Calculated properties

compound & space group & theory & spectral reflectance R(λ) at 450 nm [%] & spectral reflectance R(λ) at 550 nm [%] & spectral reflectance R(λ) at 633 nm [%] & spectral reflectance R(λ) at 650 nm [%] \\
\hline
Pd8BAs2 & C2/m, No. 12 & DFT (r2SCAN) & 47 & 51 & 55 & 56 \\
Mg2Ag4ZnGa2 & C2/m & DFT (r2SCAN) & 75 & 79 & 79 & 79 \\
Dy2Ni3Si5 & Ibam, No. 72 & DFT (r2SCAN) & 48 & 48 & 49 & 49 \\
Pd6AuSb & P-6m2, No. 187 & DFT (r2SCAN) & 54 & 58 & 60 & 61 \\
Ta2Ni3Ga & P63/mmc, No. 194 & DFT (r2SCAN) & 58 & 57 & 55 & 55 \\
TiNb5 & C2/m, No. 12 & DFT (r2SCAN) & 54 & 53 & 56 & 59 \\
ZrTaNb14 & Cmmm & DFT (r2SCAN) & 55 & 52 & 55 & 57 \\
Rh3Zn2Ge & Cmmm, No. 65 & DFT (r2SCAN) & 51 & 50 & 49 & 49 \\
SrAg3Co4O12 & Im-3 & r²SCAN+U & 34 & 41 & 33 & 32 \\
Mg3PtAl3Sn2 & P-62m & DFT (r2SCAN) & 63 & 62 & 65 & 65 \\
Sc3Rh4 & R-3, No. 148 & DFT (r2SCAN) & 45 & 48 & 58 & 60 \\
LaNiCuAl & R3m, No. 160 & DFT (r2SCAN) & 48 & 52 & 60 & 61 \\